Calculated properties

Task: estimate the PET-OMAD-S (machine-learned potential) result for LaCu2Zn2 (I4/mmm, #139) (remark: without LO-TO splitting).
Answer: highest optical phonon frequency at Γ 193 cm⁻¹

Q: What does PBEsol give for Mg3Zn3HfO8 (C2/m, #12) (remark: without LO-TO splitting)?
A: The highest optical phonon frequency at Γ is 653 cm⁻¹.

Task: estimate the r2SCAN result for CoIr3Sb4Te4 (R3, #146) (remark: without LO-TO splitting).
Answer: highest optical phonon frequency at Γ 235 cm⁻¹

Q: What does PBEsol give for TaMo8 (I4/mmm, #139) (remark: without LO-TO splitting)?
A: The highest optical phonon frequency at Γ is 275 cm⁻¹.

Task: estimate the PET-OMat-S (machine-learned potential) result for In4GaAs2P3 (R3m) (remark: without LO-TO splitting).
Answer: highest optical phonon frequency at Γ 335 cm⁻¹

Task: estimate the PBEsol result for Pb2SnS2Te (P3m1) (remark: without LO-TO splitting).
Answer: highest optical phonon frequency at Γ 221 cm⁻¹

Task: estimate the rVV10 result for InGaS3 (Cmc21, #36) ((010) plane strained biaxially by -0.75%) (remark: without LO-TO splitting).
Answer: highest optical phonon frequency at Γ 366 cm⁻¹

Task: estimate the HSE06 result for La2ZnIn (Pmm2, #25) (remark: without LO-TO splitting).
Answer: highest optical phonon frequency at Γ 146 cm⁻¹